At the transition-state theory on r2SCAN+rVV10 level, the reaction O-[C3H9Si]* + Ru(EtCp)2 → O-Ru(EtCp)* + [C3H9Si]EtCp (Ru(EtCp)2 = bis(ethylcyclopentadienyl)ruthenium) at a full inhibitor layer of (dimethylamino)trimethylsilane (bound by SiMe3(NMe2) + H* → SiC3H9* + C2H7N; 2.8 per nm²) on a-SiO2 slab with 4.1 surface OH per nm² (lateral cell area 1.45 nm², under 10 Pa of gas) (remark: not checked against measurements; from a constrained structure, not a true saddle; one patch of a glass that a learned potential made; the final products' energy is unknown; the slab has a lower form; with estimated vibrations) shows a base-10 logarithm of the per-site net rate in s⁻¹ at 150 °C, assuming no competing reactions of -54.6, a base-10 logarithm of the per-site net rate in s⁻¹ at 250 °C, assuming no competing reactions of -44.8 and a base-10 logarithm of the per-site net rate in s⁻¹ at 350 °C, assuming no competing reactions of -38.1.